When an O atom (bonded to 1 In and 2 Zn; to 2 In and 2 Zn without the defect; 1.67 Å from the defect) at interstitial H (charge -1; as a hydroxyl; nearest metals Ga at 2.5 Å, Zn at 2.5 Å, In at 2.7 Å, Zn at 3.0 Å and In at 3.1 Å) in low-density non-crystalline InGaZnO<sub>4</sub> (mass density 5.24 g/cm³) is calculated with r2SCAN (remark: such values missed their lab check; a learned potential made the glass; it may ionize in a larger cell; metals trap two of the electrons, and in HSE06 such forms are almost never as stable as charge +1; includes a lasting rearrangement of the glass), the C_Q (e²qQ/h) of ¹⁷O is 2.52 MHz and the asymmetry η<sub>Q</sub> of the quadrupole coupling tensor is 0.37.